At the r2SCAN with spin–orbit coupling level, hole carriers in SrAl4O7 (C2/c, no. 15) shows an absolute Seebeck coefficient S(T = 600 K) at doping level N = 1e+18 cm⁻³ of 717 uV/K, an absolute Seebeck coefficient S(T = 600 K) at doping level N = 1e+19 cm⁻³ of 518 uV/K, an absolute Seebeck coefficient S(T = 600 K) at doping level N = 1e+20 cm⁻³ of 319 uV/K and an absolute Seebeck coefficient S(T = 600 K) at doping level N = 1e+21 cm⁻³ of 107 uV/K. According to r2SCAN+U, Zn2CoO4 (P4_122, no. 91) (at 300 K) has a κL of 13 W m-1 K-1, a monoisotopic lattice thermal conductivity of 13 W m-1 K-1, a lattice thermal conductivity at a grain size of 100 nm of 5.3 W m-1 K-1, a lattice heat diffusivity of 4.1 mm²/s, a ρc_v of 3.13 MJ/(m³ K) and a mode-heat-capacity-weighted average anharmonic linewidth as a percentage of frequency of 1.7.